vdW-DF-cx gives a sodium-for-tungsten substitution (NaW) in Rh3W (P6_3/mmc) (site fraction 1/6) (remark: doubtful: it includes the strain energy of another functional's geometry) a substitutional energy of 2.3 eV.
r²SCAN predicts that a gold-for-palladium substitution (AuPd) (site 2 of 7) in Pd13Pt3 (Amm2) (site fraction 1/26) has a substitutional energy of -0.1 eV.
optB88-vdW gives the (100) face of t-HfO2 (slab thickness = 5.3 Å) (remark: doubtful: the cell's symmetry or starting geometry may have kept it from a lower structure) a valence band maximum below the vacuum level of 5.1 eV.
PBEsol predicts that a germanium-for-silicon substitution (GeSi) (6-fold site) in Ni6ZrSi4 (P-6m2) (Ge doping level: 25%) (remark: doubtful: the average over energy may be far from the value at the Fermi level itself, and can even change the other way) has a density of states within about 0.4 eV of the Fermi energy of 0.507 states/eV per atom.
HSE06 predicts that LuY7AsP3Te4 (C2) (middle pair) (remark: doubtful: it includes the strain energy of another functional's geometry) has a pair interaction energy E_int (negative values indicate attraction) of -0.005 eV.
r²SCAN gives a (111)-cut slab of VK2Br6 (about 12 Å thick, orientation given in the ordered crystal's axes, with silver in place of the outermost potassium) a spin polarization ratio near the Fermi energy of 97.35 % and a maximum atom-resolved spin moment of 1.221 μ_B.
r2SCAN+rVV10 predicts that an ultrathin sheet of NiMnS4 (C2/m) (layer count 2) has a magnetization M of 0.5 Bohr magnetons per atom.
r2SCAN+SOC predicts that Ti substituting for Hf (site 1 of 2) in Hf2InTe4 (P2/m) (1 in 8) (remark: doubtful: it includes the strain energy of another functional's geometry) has a substitutional energy of 0.3 eV.
MACE-MPA-0 (machine-learned potential) gives a zinc-for-magnesium substitution (ZnMg) in ordered Mg0.5Cd0.5S (P-4m2) (site fraction 1/8) a substitutional energy of 1.3 eV.
LDA gives a sheet of tolbachite (CuCl2) (C2/m) (2 layers) a valence band maximum below the vacuum level of 6.8 eV.
vdW-DF2 gives the (0001) face of Zn3Ni2Ti2 (R-3m) (slab thickness = 12.4 Å) a calculated bandgap of 0.0 eV.
EV93 predicts that ordered Ge1.5Si0.5C (P1) has a density of states within about 0.4 eV of the Fermi energy of 0.067 states/eV per atom.